Simulation summary

substrate-free GeO$_2$ film (tetragonal rutile, P42/mnm) with (110) orientation and 4 layers of cations, 5 adsorbed H$_2$O per face in a 2×1 cell (36 Å²) by r²SCAN on r²SCAN+rVV10 geometries (remark: not checked against measurements; some molecules are loosely bound and turn easily; sensitive to the arrangement of H) → size of the vacuum-level shift from one face to the other 0.00 eV
substitutional Ru at a lattice site 4.5 Å below the stepped Rh(211) surface by RPBE on rescaled rev-vdW-DF2 geometries (remark: the same calculation in rev-vdW-DF2 missed its lab check on pure metals) → reaction energy ΔE for host + Ru(s) → Ru-substituted host + Rh(s) 0.05 eV
MoSi$_2$(10$\bar{1}$1) surface reaction MoO(OH)Cl$_2$* → MoO$_2$Cl$_2$* + H* (hexagonal crystal structure, Si-terminated slab) by harmonic transition-state theory on rev-vdW-DF2 (remark: this method missed its lab check on barriers) → log10(k$_1$/s⁻¹), forward step, T = 200 °C 7.6, log10(k$_1$/s⁻¹), forward step, T = 300 °C 8.5, log10(k$_1$/s⁻¹), forward step, T = 400 °C 9.2, log10 of the backward rate constant in site⁻¹ s⁻¹ at 300 °C and unit coverages 1.7
SiICH3(ads) → SiCH3(ads) + I(ads) on Si-terminated NbSi2(10-12) by rev-vdW-DF2 → TS Si···I distance (bond cleavage) 2.89 angstrom, absolute value of the transition-state imaginary frequency, frozen slab 35 1/cm, transition-state net Bader charge of the adsorbate -0.23 e, ΔE$_{ZPE}$‡ for the forward reaction -0.01 eV
α-cristobalite SiO$_2$(101) with 4.9 Q³ silanols/nm², surface O atom (bonded to H and Si, and to Ga of the adsorbate; donating an H bond to O; 0.1 Å below the adsorbate-free surface's top heavy atom) beside the adsorbed product of the step O-H* + GaEt3 → O-GaEt2* + C2H6, θ = 0.61 nm⁻² by r²SCAN+rVV10 (remark: the product may have lower forms) → length of the O–H bond 0.97 angstrom, length of the O–Si bond 1.66 angstrom, oxygen–gallium bond distance to the adsorbate 2.25 angstrom, H-to-acceptor separation in the H bond donated to oxygen 2.23 angstrom
hydrogenated amorphous silicon carbide (SiC:H) with 42% H (modelled as Si40C44H60), reaction Si-Si + H2 → Si-H + H-Si of one molecule with one Si-Si bond, at one 2.4 Å bond picked for a low transition state, with the attacked Si bonded to 3 C and 1 Si, and the leaving Si to 3 C and 1 Si at angles of 96°, 101° and 118° to the bond by PBE0-D3(BJ) on r²SCAN+rVV10 geometries (remark: the glass is a bond-switching model) → calculated zone-center band gap of the bare supercell before adding the molecule 4.32 eV, calculated E$_g$(Γ) of the cell in the reactant complex 4.32 eV, calculated Γ-point band gap of the product supercell 4.39 eV
amorphous Al2O3 with 7.2 OH per nm², reaction OH* + triazole → C2H2N3* + H2O (triazole = 1,2,4-triazole), 1.11 nm² cell, gas at 10 Pa by transition-state theory on r²SCAN+rVV10 (remark: this method missed its lab check on sticking probabilities; a lower path may exist; includes a surface proton's move; one patch of a glass that a learned potential made; other bonds change too; the slab has a lower form) → common logarithm of the net per-site reaction rate in s⁻¹ at 150 °C, competition from other reactions ignored -2.6, common logarithm of the net per-site reaction rate in s⁻¹ at 250 °C, competition from other reactions ignored 0.9, common logarithm of the net per-site reaction rate in s⁻¹ at 350 °C, competition from other reactions ignored 1.6, common logarithm of the net per-site reaction rate in s⁻¹ at 450 °C, competition from other reactions ignored 1.4
polar orthorhombic (Pca21) Hf0.5Zr0.5O2 with Sc on 6.25% of the cation sites and W on 3.12% of the cation sites, stress-free, one quasi-random Zr15Hf14Sc2WO64 cell by DFT-r2SCAN (remark: not checked against measurements) → cell length a 5.264 angstrom, b-axis lattice constant 5.041 angstrom, c-axis lattice constant 5.073 angstrom
free pair of neutral rubidium and tungsten atoms, lowest electronic state found, unrestricted calculation by scalar-relativistic LDA (remark: unlike r2SCAN's) → net number of unpaired spins at a separation of 0.35 Å 1, net number of unpaired spins at a separation of 1.8 Å 3
polar orthorhombic (Pca21) ZrO$_2$ with Y on 6.25% of the cation sites and compensating vacancies on 1.56% of the O sites, film orientation (111), biaxial strain 0%, alloy model: one Zr$_{30}$Y$_2$O$_{63}$ SQS, domain state: single, tensor axes: 1 = long axis, 3 = P direction from the fluorite reference by r²SCAN+rVV10 → piezoelectric tensor component e33 at fixed internal coordinates 0.61 C m⁻², piezoelectric tensor component e33, internal-displacement contribution -2.05 C m⁻², elastic stiffness coefficient C33, clamped-ion contribution 416 GPa
aqueous cleavage of the Si-O bond of Si(OH)-O at a corner of the cage Si4O6, whose other corners bear H (a cluster model of SiO2) by water, competing associative path, not the lowest found, 3 extra explicit waters, pure water by ωB97M-V/C-PCM//B3LYP-D4 (remark: this method missed its lab check) → Gibbs energy of activation at 25 °C taken as the largest increase from the reactants or any preceding minimum 83.6 kJ mol⁻¹
CaPd$_5$ in P6/mmm, hexagonal by r²SCAN with spin–orbit coupling (remark: not checked against measurements) → ρλ along the a axis at constant λ 12.6 ×10⁻¹⁶ Ω m², c-axis ρ₀λ figure of merit in the constant-mean-free-path approximation 6.82 ×10⁻¹⁶ Ω m², ρλ averaged over directions at constant λ 9.82 ×10⁻¹⁶ Ω m²
NiAl(110) surface carrying 1.1 Br atoms per nm² on its terrace, etch step *Al + *Br → AlBr(g) (the Al is an adatom, and takes Br from the terrace), 0.92 nm^2 surface supercell by rev-vdW-DF2//r²SCAN+rVV10 (remark: not checked against measurements) → ΔE$_{rxn}$ (to separated products) 1.41 eV, reaction energy with the adsorbed products as the final state -0.92 eV, E$_{des}$ of the gaseous product 2.33 eV
H2S adsorbed on AlN(10-10), with one OH on each top Al and one H on each top N, coverage 1.08 per nm², intact by r²SCAN+rVV10 (remark: the surface is metastable, as it has a lower form) → deformation energy of the substrate 0.11 eV, ΔE$_{def}$ of the adsorbate 0.01 eV, adsorbate-slab interaction energy, excluding deformation energies -0.51 eV, adsorption energy contribution from nonlocal vdW correlation -0.15 eV, ΔZPVE upon adsorption 0.07 eV, highest normal-mode wavenumber of the adsorbate in the harmonic approximation 2579 1/cm
clean 2×1-reconstructed Si(001) surface with one Sn impurity just beneath the reaction site, reaction SiH3CH3(g) → SiH2CH3* + H* (dissociative adsorption) at the two atoms of one dimer (bare Si and bare Si), periodic surface cell, 2.36 nm² by RPBE//r²SCAN+rVV10 (remark: r2SCAN+rVV10 missed its lab check on barriers) → E$_a$ (relative to the adsorbed state) 0.20 eV, transition-state energy relative to the separated reactants 0.28 eV, reverse barrier 1.91 eV, overall barrier height, largest energy difference between any state and a later, higher one 0.28 eV
low-density a-InGaZnO$_4$ (ρ = 4.75 g/cm³), 24 Ga atoms, melt-quench model no. 4, without defects by DFT-r2SCAN (remark: such values missed their lab check; a learned potential made the glass) → mean abs(C_Q) of Ga-71 over all sites 18.7 MHz, mean absolute ⁷¹Ga quadrupolar coupling constant C_Q over the 22 sites coordinated by 4 O atoms 19.2 MHz
Al$_7$BN$_8$ in Cm, monoclinic, In-for-B substitution, ordered alloy by DFT-r2SCAN → net atomic charge of In from Bader analysis, defect charge state 0 1.58 e, net atomic charge of In from Bader analysis, defect charge state -2 0.50 e
the gas-phase dissociative electron attachment e⁻ + HfCl3(OCH2CF3) → HfCl3 + OCH2CF3⁻ by ωB97M-V//ωB97X-D3(BJ) (remark: not checked against measurements) → E$_{th}$ (thermochemical, 0 K) 2.92 eV
gas-phase ion-pair dissociation e⁻ + AsOCl$_2$ → AsOCl⁺ + Cl⁻ + e⁻ by PBE0-D3(BJ)//ωB97X-D3(BJ) (remark: not checked against measurements) → E$_{th}$ (thermochemical, 0 K) 8.54 eV
polar orthorhombic (Pca21) HfO2, (001) film at -2% biaxial strain, uniform polarization reversal with the polar and spacer layers swapping roles by DFT-r2SCAN (remark: the same calculation in r2SCAN+rVV10 missed its lab check; real films switch at far lower fields) → intrinsic coercive field from max. dE/dP along the path, forward switching 21.1 MV/cm, E$_c$,int from the path's maximum slope, backward direction 21.2 MV/cm
O vacancy in a TiN(001)/amorphous Ta$_2$O$_5$/TiN(001) stack, interface #2, 2.1 Å from the electrode's outermost atomic layer, first shell of 2 Ta and 1 Ti, 8.6×10¹³/cm² by DFT-HSE06 (remark: one site in one model) → defect-to-electrode electron transfer (Bader charge analysis) 0.41
the reaction AlF* + H* → Al* + HF* on Al/Co-terminated CoAl(110) by harmonic transition-state theory on rev-vdW-DF2 (remark: this method missed its lab check on barriers) → 200 °C forward rate constant per site at unit coverages, log10(k/s⁻¹) -16.0, 300 °C forward rate constant per site at unit coverages, log10(k/s⁻¹) -10.8, 400 °C forward rate constant per site at unit coverages, log10(k/s⁻¹) -7.2, log10 of the backward rate constant in site⁻¹ s⁻¹ at 300 °C and unit coverages 12.5
Ir in Fm$\bar{3}$m, cubic, Cd substituting for Ir at the unstable stacking fault for 1/6[11$\bar{2}$] slip on (111) by PBEsol on r²SCAN geometries (remark: not checked against measurements) → ΔE$_{seg}$ (site adjacent to the fault plane, nearest position, negative = segregation favored) -0.327 eV
gaseous W(NtBu)2(NMe2)2, name: bis(tert-butylimido)bis(dimethylamido)tungsten (BTBMW) by ωB97M-V without VV10//ωB97X-D3(BJ) → dipole moment μ 0.26 D
Ru in P6$_3$/mmc, hexagonal, [0001]-oriented step edge on the (10$\bar{1}$0) face, monolayer-high step on the unreconstructed (4$\bar{1}$$\bar{3}$0) vicinal surface, 9.4 Å wide terraces with closely spaced top two planes, edge termination second lowest in PBEsol energy, with 5-fold coordinated Ru as its least coordinated atom by LDA on rescaled PBEsol geometries (remark: such dipoles came out smaller than the few measured ones) → step dipole moment per repeat unit (positive when it reduces the work function) 0.394 D
substitutional N on the O site in amorphous In-Zn-O (In:Zn = 1:5), at the oxygen site with four zinc nearest neighbours at 1.94, 1.94, 2.03 and 2.14 Å prior to defect formation by DFT-HSE06 (remark: a learned potential made the glass; not checked against measurements, and a related check on crystals missed; the RPA puts such levels lower in energy; one site in one model) → (1+/1-) transition level below the conduction band 0.63 eV
gas-phase negative ion formation via e⁻ + TaHCl → TaH + Cl⁻ by B2GP-PLYP-D3(BJ)//ωB97X-D3(BJ) (remark: not checked against measurements; includes a large, rough spin-orbit shift; a ground state's spin is unsure) → E$_{th}$ (thermochemical, 0 K) 1.31 eV
the gas-phase dissociative ionization e⁻ + NiF(OH) → NiF⁺ + OH + 2 e⁻ by PBE0-D3(BJ)//ωB97X-D3(BJ) (remark: not checked against measurements) → E$_{th}$ (thermochemical, 0 K) 13.25 eV
reactant complex of the gas-phase reaction CoCp(CO) + SiF(OH)(OSiH3)2 → CoH(OSiF(OSiH3)2)Cp(CO), triplet; second reactant: a molecular model of a silanol beside a fluoride; surface modeled: silica by ωB97X-D3(BJ) → S − ΣS(free reactants) at 298 K, 1 bar -205.2 J/(mol K), length of the additional Co-Si bond between the two reactants 2.94 angstrom, Mayer bond order of the additional Co–Si bond between the two reactants 0.17, length of the additional Co-H bond between the two reactants 1.90 angstrom, Mayer bond order of the additional Co–H bond between the two reactants 0.17, Hirshfeld partial charge summed over the first reactant's atoms -0.12 e
interstitial Cl in non-crystalline In-Zn oxide of metal ratio In:Zn = 5:1, where the charge -1 state is a chloride ion with Cl bound to one In at 2.45 Å and another at 2.56 Å, Fermi energy at the conduction band edge, relative to half a Cl$_2$ molecule by DFT-r2SCAN (remark: a learned potential made the glass; not checked against measurements; one site in one model) → defect formation energy E^f[X^q] for q = -1 -0.36 eV
substitutional copper on an nickel site in a-Ni$_{55}$W$_{45}$, mean of the per-site values by RPBE on r²SCAN geometries (remark: not checked against measurements; a learned potential made the glass) → substitutional energy with respect to bulk copper and bulk nickel 0.55 eV
the reaction Ru(acac)2* → Ru(acac)* + acac* on Ru/Si-terminated CsCl-type RuSi(110), acac: acetylacetonate by RPBE//rev-vdW-DF2 (remark: this method puts whole depositions too far uphill) → ΔE of reaction with adsorbates at infinite separation -0.53 eV